Calculated properties

* O migration along the O-Si⁴⁺-O path in a-SiO₂ under +8.0% strain (model B, site 30, Si-O-Si angles 128° and 138°): PET-MAD (a learned potential) energy change in the hop -2.82 eV, migration barrier 1.18 eV
* migration of germanium along the 133° Si(IV)-O-Si(IV) bridge (no. 29) in model G of amorphous SiO₂: PET-MAD (a learned potential) energy change in the hop 0.00806 eV, migration barrier 0.922 eV
* As hopping along Si⁰-Si¹⁺-O at a Si(111)/SiO2 interface, model A (entry 40: Si-Si 2.33 Å, Si-O-Si 140°): PET-MAD (a learned potential) energy change in the hop 0.377 eV, migration barrier 1.23 eV
* P migration along Si⁴⁺-O-Si⁴⁺ in amorphous SiO₂ (model A, across site 1, Si-O-Si angle 119°): PET-MAD (a learned potential) energy change in the hop -0.249 eV, migration barrier 1.05 eV
* O hopping along NH(for O)-Si⁴⁺-CH2(for O) at a thick Si(001)/SiO2 interface, model D (around 16: Si-O-Si 131° and 139°): PET-MAD (a learned potential) energy change in the hop -2.39 eV, migration barrier 1.51 eV
* S diffusing via the O-Si⁴⁺-O path in a-SiO₂ strained by +8.0% (model B, site 107, Si-O-Si bond angles of 143° and 138°): PET-MAD (a learned potential) energy change in the hop -1.96 eV, migration barrier 0.775 eV
* nitrogen migrating along Si⁰-Si²⁺-O (entry 30, with 2.37 Å Si-Si bond and 143° Si-O-Si angle) at the model B interface between (001) silicon and SiO₂ at a strain of +0.4%: PET-MAD (a learned potential) energy change in the hop 3.81 eV, migration barrier 4.56 eV
* P hopping along O-Sn(for Si⁴⁺)-O at a Si(001)/SiO2 interface, model A (around 20: Si-O-Si 144° and 132°): PET-MAD (a learned potential) energy change in the hop -0.579 eV, migration barrier 0.818 eV
* Be migration along O-Si⁴⁺-O at the Si(001)/SiO₂ interface under +5.0% strain (model B, around site 9, Si-O-Si angles 137° and 151°): PET-MAD (a learned potential) energy change in the hop -0.840 eV, migration barrier 1.12 eV
* carbon moving between two NH-substituted O sites by way of Si⁴⁺ at the -3.0%-strained interface between Si(001) and SiO₂ (model A, Si–O–Si angles of 126° and 162° around site 4): PET-MAD (a learned potential) energy change in the hop 2.18 eV, migration barrier 3.72 eV
* O hopping along Ge(for Si⁰)-Si²⁺-CH2(for O) at a Si(001)/SiO2 interface, model A (entry 10: Si-Si 2.37 Å, Si-O-Si 138°) at +3.0% strain: PET-MAD (a learned potential) energy change in the hop 0.946 eV, migration barrier 3.51 eV
* S hopping along Ge(for Si¹⁺)-Se(for O)-Si⁴⁺ at a Si(111)/SiO2 interface, model C (across 20: Si-O-Si 135°): PET-MAD (a learned potential) energy change in the hop -0.0366 eV, migration barrier 1.26 eV
* O-Si⁴⁺-O pathway for silicon migration around site 79 in glassy SiO₂ (model A, θ(Si-O-Si) = 137° and 138°): PET-MAD (a learned potential) energy change in the hop 0.292 eV, migration barrier 1.80 eV
* Pt hopping along O-Si⁴⁺-CH2(for O) at a Si(110)/SiO2 interface, model G (around 37: Si-O-Si 158° and 150°) at -0.1% strain: PET-MAD (a learned potential) energy change in the hop -0.811 eV, migration barrier 0.431 eV
* Si hopping along Si⁴⁺-NH(for O)-Si⁴⁺ in amorphous SiO2, model G (across 21: Si-O-Si 130°): r²SCAN (CP2K, relaxed, test path: True) energy change in the hop -0.910 eV, migration barrier 0.811 eV
* C hopping along O-Si⁴⁺-O in amorphous SiO2, model C (around 72: Si-O-Si 135° and 128°): r²SCAN (CP2K, on a learned potential's structure) energy change in the hop 0.733 eV, migration barrier 2.36 eV